Relaxed structures from a DFT study of these cases:
- the reaction Co* + NMe3(g) → Co(NMe3)* at the added Co atom (originally bonded to 4 Cl) on CoCl2(10-14) with one added CoCl2 unit
- the reaction Co(NMe3)* + 2 Cl* → CoCl2(NMe3)(g) at the added Co atom (originally bonded to 4 Cl) on CoCl2(10-14) with one added CoCl2 unit
- the reaction Co* + 2 Cl* → CoCl2(g) at the added Co atom (originally bonded to 4 Cl) on CoCl2(10-14) with one added CoCl2 unit
- the reaction Co* + 2 Cl* + NMe3(g) → CoCl2(NMe3)(g) at the added Co atom (originally bonded to 4 Cl) on CoCl2(10-14) with one added CoCl2 unit
- the etch reaction CoCl2(s) + NMe3(g) → CoCl2(NMe3)(g) of bulk CoCl2 (R-3m)
- the added Co atom (originally bonded to 4 Cl) carrying 1 NMe3 on CoCl2(10-14) with one added CoCl2 unit

They can include metastable forms and reference structures, such as a clean host or a free molecule. Learned potentials proposed many of the starting structures, and made any amorphous part.

A slab (C3Cl50Co25H9N, net moment 75 μB), relaxed in r2SCAN+rVV10 with the first 18 atoms held:
88
Lattice="12.6963 0 0 4.9352 11.6979 0 0 0 30" pbc="T T F"
Cl 12.586 0.162 6.004
Cl 2.826 2.115 6
Cl 5.766 4.064 6.002
Cl 8.706 6.013 6.003
Cl 11.646 7.96 6.004
Cl 14.584 9.909 6.005
Cl 7.898 0.851 6.411
Cl 10.836 2.801 6.411
Cl 13.774 4.753 6.413
Cl 4.016 6.702 6.414
Cl 6.955 8.65 6.414
Cl 9.894 10.598 6.411
Co 10.335 0.365 6.519
Co 13.272 2.317 6.518
Co 3.514 4.268 6.518
Co 6.454 6.216 6.52
Co 9.395 8.165 6.52
Co 12.332 10.114 6.519
Co 7.802 1 8.814
Co 10.737 2.949 8.815
Cl 8.354 3.357 8.846
Co 13.67 4.914 8.822
Co 3.905 6.877 8.84
Co 6.838 8.821 8.84
Co 9.786 10.76 8.819
Cl 10.204 0.564 8.859
Cl 5.421 1.41 8.857
Cl 13.137 2.522 8.855
Cl 3.375 4.489 8.853
Cl 11.286 5.303 8.861
Cl 6.304 6.441 8.857
Cl 14.226 7.271 8.896
Cl 9.244 8.382 8.854
Cl 4.457 9.227 8.927
Cl 12.197 10.32 8.855
Cl 7.398 11.163 8.893
Cl 7.741 1.111 11.253
Co 5.372 1.513 11.3
Cl 2.993 1.957 11.26
Cl 10.66 3.047 11.254
Co 8.284 3.462 11.274
Cl 5.893 3.907 11.265
Cl 13.594 4.992 11.263
Co 11.21 5.386 11.303
Cl 8.803 5.837 11.267
Cl 3.839 6.953 11.298
Co 14.143 7.344 11.347
Cl 11.725 7.751 11.263
Cl 6.793 8.911 11.296
Cl 9.745 10.86 11.259
Co 7.366 11.267 11.343
Co 4.392 9.324 11.384
Cl 14.685 9.695 11.455
Cl 4.987 11.682 11.453
Co 2.812 2.194 13.579
Co 5.725 4.12 13.594
Co 8.674 6.075 13.596
Co 11.581 8.017 13.582
Cl 5.29 1.711 13.728
Cl 8.18 3.616 13.697
Cl 11.062 5.537 13.73
Cl 13.944 7.398 13.778
Cl 4.316 9.438 13.796
Cl 7.398 11.469 13.769
Co 0.056 0.123 13.907
Cl 10.262 0.485 13.917
Cl 13.258 2.44 13.935
Co 14.554 9.755 13.911
Cl 12.222 10.189 13.93
Cl 3.495 4.331 14.146
Cl 6.44 6.242 14.175
Cl 9.347 8.211 14.152
H 8.107 1.617 15.74
H 10.136 2.929 15.668
Co 10.578 0.041 16.148
Cl 0.099 0.065 16.335
Cl 14.58 9.729 16.341
C 10.265 2.802 16.741
C 8.224 1.491 16.816
H 11.329 2.796 16.975
H 7.798 0.534 17.112
N 9.662 1.518 17.161
H 7.699 2.304 17.331
H 9.778 3.634 17.263
C 9.845 1.316 18.609
H 10.909 1.317 18.84
H 9.413 0.358 18.896
H 9.352 2.117 19.171

A slab (C3Cl50Co25H9N, net moment 75 μB), relaxed in r2SCAN+rVV10 with the first 18 atoms held:
88
Lattice="12.6963 0 0 4.9352 11.6979 0 0 0 30" pbc="T T F"
Cl 12.586 0.162 6.004
Cl 2.826 2.115 6
Cl 5.766 4.064 6.002
Cl 8.706 6.013 6.003
Cl 11.646 7.96 6.004
Cl 14.584 9.909 6.005
Cl 7.898 0.851 6.411
Cl 10.836 2.801 6.411
Cl 13.774 4.753 6.413
Cl 4.016 6.702 6.414
Cl 6.955 8.65 6.414
Cl 9.894 10.598 6.411
Co 10.335 0.365 6.519
Co 13.272 2.317 6.518
Co 3.514 4.268 6.518
Co 6.454 6.216 6.52
Co 9.395 8.165 6.52
Co 12.332 10.114 6.519
Co 7.784 1.029 8.832
Co 10.717 2.975 8.833
Co 13.659 4.91 8.823
Co 3.921 6.844 8.821
Co 6.861 8.795 8.82
Co 9.793 10.768 8.821
Cl 10.183 0.597 8.856
Cl 5.413 1.432 8.899
Cl 13.118 2.533 8.854
Cl 8.332 3.388 8.899
Cl 3.377 4.467 8.855
Cl 11.267 5.317 8.901
Cl 6.326 6.409 8.86
Cl 14.231 7.251 8.857
Cl 9.263 8.372 8.856
Cl 4.477 9.196 8.854
Cl 12.194 10.342 8.854
Cl 7.414 11.152 8.856
Cl 7.727 1.128 11.289
Cl 2.914 1.916 11.263
Cl 10.648 3.067 11.29
Co 8.256 3.502 11.318
Cl 13.604 4.999 11.261
Cl 3.859 6.943 11.254
Co 14.181 7.345 11.297
Cl 11.794 7.808 11.263
Cl 6.795 8.891 11.253
Co 4.418 9.286 11.292
Cl 14.715 9.732 11.253
Cl 9.732 10.854 11.26
Co 7.347 11.235 11.297
Cl 4.94 11.67 11.252
Co 5.327 1.509 11.359
Co 11.23 5.427 11.36
Cl 5.898 3.866 11.494
Cl 8.836 5.817 11.492
Co 12.588 0.162 13.583
Co 2.753 2.168 13.59
Co 11.631 8.058 13.59
Co 14.591 9.912 13.584
Cl 14.092 7.53 13.707
Cl 4.318 9.438 13.713
Cl 7.212 11.389 13.707
Cl 5.121 1.602 13.772
Cl 11.22 5.656 13.771
Cl 8.288 3.443 13.888
Co 5.648 4.059 13.929
Co 8.751 6.143 13.919
Cl 10.325 0.389 14.037
Cl 3.321 4.348 13.981
Cl 6.421 6.265 14.002
Cl 9.4 8.394 13.972
Cl 13.203 2.313 14.177
Cl 12.372 10.184 14.179
H 8.457 1.029 15.924
H 10.486 2.391 15.882
Co 7.963 3.962 16.133
Cl 5.765 3.752 16.346
Cl 8.992 5.918 16.333
C 10.351 2.611 16.939
C 8.336 1.257 16.982
H 7.276 1.261 17.23
H 10.756 3.598 17.156
N 8.91 2.589 17.267
H 10.883 1.856 17.53
H 8.851 0.491 17.573
C 8.705 2.938 18.684
H 7.638 2.94 18.905
H 9.116 3.93 18.873
H 9.207 2.211 19.332

A slab (C3Cl50Co25H9N, net moment 75 μB), relaxed in r2SCAN+rVV10 with the first 18 atoms held:
88
Lattice="12.6963 0 0 4.9352 11.6979 0 0 0 30" pbc="T T F"
Cl 12.586 0.162 6.004
Cl 2.826 2.115 6
Cl 5.766 4.064 6.002
Cl 8.706 6.013 6.003
Cl 11.646 7.96 6.004
Cl 14.584 9.909 6.005
Cl 7.898 0.851 6.411
Cl 10.836 2.801 6.411
Cl 13.774 4.753 6.413
Cl 4.016 6.702 6.414
Cl 6.955 8.65 6.414
Cl 9.894 10.598 6.411
Co 10.335 0.365 6.519
Co 13.272 2.317 6.518
Co 3.514 4.268 6.518
Co 6.454 6.216 6.52
Co 9.395 8.165 6.52
Co 12.332 10.114 6.519
Co 7.784 1.029 8.832
Co 10.718 2.975 8.833
Co 13.66 4.909 8.823
Co 3.921 6.844 8.821
Co 6.86 8.796 8.819
Co 9.793 10.768 8.822
Cl 10.184 0.597 8.856
Cl 5.414 1.431 8.901
Cl 13.119 2.532 8.854
Cl 8.331 3.388 8.895
Cl 3.377 4.467 8.855
Cl 11.268 5.316 8.902
Cl 6.326 6.409 8.86
Cl 14.231 7.251 8.858
Cl 9.262 8.372 8.856
Cl 4.477 9.196 8.856
Cl 12.194 10.342 8.854
Cl 7.413 11.153 8.856
Cl 7.73 1.13 11.288
Cl 2.915 1.917 11.264
Cl 10.645 3.066 11.29
Co 8.253 3.506 11.31
Cl 13.606 5 11.263
Cl 3.858 6.94 11.255
Co 14.18 7.348 11.297
Cl 11.794 7.807 11.261
Cl 6.796 8.891 11.253
Co 4.42 9.282 11.295
Cl 14.718 9.733 11.255
Cl 9.73 10.853 11.26
Co 7.344 11.238 11.296
Cl 4.938 11.669 11.255
Co 5.33 1.505 11.362
Co 11.232 5.423 11.362
Cl 5.898 3.864 11.496
Cl 8.835 5.817 11.49
Co 12.586 0.158 13.587
Co 2.75 2.165 13.591
Co 11.623 8.059 13.587
Co 14.585 9.907 13.587
Cl 14.09 7.53 13.709
Cl 4.32 9.435 13.711
Cl 7.211 11.389 13.709
Cl 5.123 1.596 13.77
Cl 11.22 5.656 13.772
Cl 8.293 3.445 13.892
Co 5.654 4.049 13.935
Co 8.75 6.136 13.918
Cl 3.326 4.339 13.993
Cl 6.42 6.258 14.009
Cl 9.393 8.389 13.968
Cl 10.325 0.379 14.057
Cl 13.198 2.313 14.174
Cl 12.364 10.183 14.175
H 10.514 2.395 15.887
H 8.499 1.017 15.992
Co 7.981 3.961 16.139
Cl 5.784 3.728 16.349
Cl 8.989 5.927 16.335
C 10.39 2.643 16.94
C 8.389 1.274 17.045
H 10.788 3.64 17.124
H 7.332 1.274 17.306
N 8.953 2.618 17.286
H 10.937 1.91 17.545
H 8.919 0.53 17.651
C 8.764 3.003 18.696
H 7.7 2.998 18.931
H 9.165 4.005 18.852
H 9.283 2.3 19.357
